[LDA] rhombohedral Sb2ScAlO6 (R3m): formation energy = -2.4 eV/atom
[PBEsol] tetragonal RbNaLi2Te2 (P4mm): formation energy = -1.0 eV/atom
[r2SCAN] trigonal Zn6S2Se3Te (P3m1): formation energy = -0.8 eV/atom
[LDA] ZnSnF6 (R-3): formation energy = -2.6 eV/atom
[r2SCAN+rVV10] CoRh3Fe2Ga2 (Fmmm): formation energy = -0.4 eV/atom
[rev-vdW-DF2] Pt4S3Se2Te3 (P3m1): formation energy = 0.0 eV/atom
[HSE06] Ag4Cu2Ga (I4/mmm) (remark: doubtful: it includes the strain energy of another functional's geometry): formation energy = 0.1 eV/atom
[r2SCAN] AgLaYAl (F-43m): formation energy = -0.3 eV/atom
[r2SCAN] CaPt3P (I4mm): formation energy = -0.9 eV/atom
[WC] rhombohedral MnGe4SSe4 (R3m) (remark: not the ground state; doubtful: it includes the strain energy of another functional's geometry): formation energy = -0.3 eV/atom
[r2SCAN] InAl3SbAs3 (P3m1): formation energy = -0.5 eV/atom
[r2SCAN] orthorhombic LaYPd2 (Amm2): formation energy = -0.9 eV/atom